With r²SCAN+D3(BJ), we obtain for C6HF5O [Cc] (-3% [100] uniaxial strain, lateral dimensions fixed) (remark: doubtful) a harmonic mean of the directional hole effective masses of 7.115 m_0.

Calculations on C16H8F6O6S2 [P-1] (at 1 GPa) with HSE06+D3 (remark: doubtful) yield a harmonic mean of the directional hole effective masses of 2.604 m_0.